Computed values

Compound & Symmetry & Case & Functional & Result \\
\hline
AlGa7P6As2 & Cmm2 & Si atom occupying an As lattice site, sublattice concentration 1/4 & r2SCAN+rVV10 & substitution energy 1.7 eV \\
ZnHg3MgTe5 & R3m & (11-20) face, film thickness 9.1 Å & PBEsol & electron affinity 4.1 eV \\